DFT results

Compound & Symmetry & Case & Theory & Remark & Result & measured \\
\hline
CaMg$_{8}$Al$_{4}$ & C2/m & neutral aluminum-on-magnesium antisite (14-fold site), 26-atom host supercell, chemical potentials taken from the elemental phases & PBEsol & - & formation energy 0.16 eV & - \\
HfNbCr$_{4}$ & F$\bar{4}$3m & cobalt-for-chromium substitution, 1 of 16 replaced & HSE06 & - & substitution energy -0.01 eV & - \\
MnPd3Pt2 & C2 & - & HSE06 & not the ground state & calculated band gap 0.00 eV & - \\
Ti$_{2}$Nb$_{3}$CN$_{4}$ & P$\bar{6}$m2 & neutral niobium vacancy defect (site 2 of 2), 40-site supercell & rev-vdW-DF2 & - & density of states within about 0.4 eV of the Fermi level 0.451 states/eV per atom & - \\
HfRuGe & Cc & bismuth-for-germanium substitution (next to 3 Hf and 6 Ru), 1 of 12 replaced & r2SCAN+SOC & doubtful: it includes the strain energy of another functional's geometry & substitution energy 2.46 eV & - \\
Ni$_{3}$In$_{4}$(001) surface & C2/m & 9.8 Å thick layer & BLYP & - & work function 3.60 eV & - \\
hexagonal Ga$_{2}$S$_{3}$ & - & aluminum-for-gallium substitution (site 2 of 2), 1 of 12 replaced & r²SCAN & - & substitution energy -1.07 eV & - \\
TmFe4Cu3O12 & Im-3 & neutral H interstitial, 40-atom cell & PBEsol & doubtful & net spin moment of the cell 14.68 μB & - \\
TaRhCu$_{4}$ & F$\bar{4}$3m & - & r²SCAN & - & Poisson's ratio (Hill average) 0.320; longitudinal speed of sound in a polycrystal 5.315 km/s; transverse speed of sound in a polycrystal 2.732 km/s; elastic Debye temperature 391.8 K & - \\
Pt$_{2}$In$_{3}$(0001) surface & P$\bar{3}$m1 & 11.1 Å thick layer & PBEsol & doubtful & work function 4.20 eV & - \\
Hf$_{10}$In$_{3}$Sb$_{3}$ & P$\bar{6}$2m & zinc-for-indium substitution, 1 of 6 replaced & PBEsol & - & density of states within about 0.4 eV of the Fermi level 0.619 states/eV per atom & - \\
Sr$_{2}$MgIn$_{3}$Al$_{4}$ & P$\bar{4}$m2 & cadmium-for-aluminum substitution (site 1 of 3), 1 of 16 replaced & rVV10 & - & density of states within about 0.4 eV of the Fermi level 0.295 states/eV per atom & - \\
Zr$_{8}$CN$_{2}$(001) surface & C2/m & 4.9 Å thick layer & PBEsol & - & surface energy 1.67 J/m2 & - \\
Hf2PdNi3Al2 & P3m1 & (11-20) surface, 8.2 Å film & HSE06 & - & calculated band gap 0.00 eV & - \\
delta-WN & - & fluorine-for-nitrogen substitution, 5.56% F-doped & HSE06 & - & density of states within about 0.4 eV of the Fermi level 0.321 states/eV per atom & - \\
CdZn$_{3}$S$_{2}$Se$_{2}$ & Pm & neutral zinc-on-cadmium antisite, 32-site supercell & HISS & - & calculated widest gap near the Fermi level 2.844 eV; calculated gap between filled and empty levels 2.844 eV & - \\
LaTa$_{4}$O$_{12}$ & Im$\bar{3}$m & niobium-for-tantalum substitution, 1 of 8 replaced & PBEsol & - & substitution energy 0.73 eV & - \\
TaCu$_{4}$Zn$_{5}$ & P4/mmm & neutral copper-on-zinc antisite (site 1 of 3), 40-site supercell & BEEF-vdW & - & density of states within about 0.4 eV of the Fermi level 0.300 states/eV per atom & - \\
WSTe & Imm2 & two-dimensional structure, 1 ML & HISS & - & ionization potential 5.41 eV & - \\
FePdNi$_{4}$(110) surface & C2/m & 12.8 Å thick layer & HSE06 & - & density of states within about 0.2 eV of the Fermi level 0.254 states/eV per atom; spin polarisation near the Fermi level -21.52 %; largest spin moment on one atom 3.483 μB & - \\
CaCrNiAs2 & I-4m2 & Mo substituting for Cr, 1 in 5 & r²SCAN & doubtful & substitution energy 0.28 eV & - \\
SrAg2TeS & Cmcm & - & r²SCAN & - & electron effective mass 0.17 m_e & - \\
Y$_{2}$NBr$_{3}$ & C2/m & - & r²SCAN & - & calculated band gap 2.21 eV & - \\
tetragonal AgInS$_{2}$ & - & niobium-for-silver substitution, 1 of 8 replaced & HSE06 & doubtful: the moment doesn't fit the electron count, so bands are partly filled on this k-mesh & calculated widest gap near the Fermi level 0.722 eV; calculated gap between filled and empty levels 0.000 eV; net spin moment of the cell 1.5 μB; largest spin moment on one atom 1.130 μB & undoped AgInS2 (chalcopyrite, I-42d): band gap 1.9 eV (direct, at unspecified low temperature, electroreflectance) \\